First-principles data

Formula	System	Theory	Remark	Result
interstitial H in amorphous InGaZnO$_{4}$ (cooling rate of 3 × 10¹² K/s)	N = 168 atoms, sample 8	r2SCAN	a learned potential made the glass; the activation energy is too high, to judge by measurements	long-range migration barrier from the deepest site (charge +1) 1.30 eV
(101) face of alpha-cristobalite SiO$_{2}$ carrying 4.9 hydroxyls per square nanometre as single silanols	O atom (in Cl3H2HfO3Zr; bonded to H, Hf and Zr) of the adsorbed product of the step Hf-O-H* + ZrCl4 → Hf-O-ZrCl3* + HCl (earlier: HfCl4 binds at O-H and loses Cl as HCl, then H2O replaces the grafted group's Cl with OH, releasing HCl (three times)), 0.61 nm⁻² coverage	r²SCAN+rVV10	the product may have lower forms	bond length O-H 0.96 Å; bond length O-Hf 2.07 Å; bond length O-Zr 2.23 Å; height above the adsorbate-free surface's top heavy atom 2.4 Å
baddeleyite-type HfO$_{2}$	Ir interstitial (Ir$_{\mathrm{i}}$), M$_{tot}$ = 1 μ_B at q = 0, M$_{tot}$ = 0 μ_B at q = -1, metastable state at q = 0	HSE06 + one-dimensional multiphonon theory	one charge is never the lowest (negative U); such values missed their lab check badly, and real capture can be far faster	direct multiphonon capture cross-section at 300 K (electron capture at charge 0) 1.8e-18 cm²; direct multiphonon capture cross-section at 150 K (electron capture at charge 0) 3.7e-19 cm²; direct multiphonon capture cross-section at 450 K (electron capture at charge 0) 7.5e-18 cm²; direct multiphonon capture coefficient at 300 K (electron capture at charge 0) 1.7e-11 cm³/s; activation energy of the capture cross-section near 300 K (electron capture at charge 0) 0.08 eV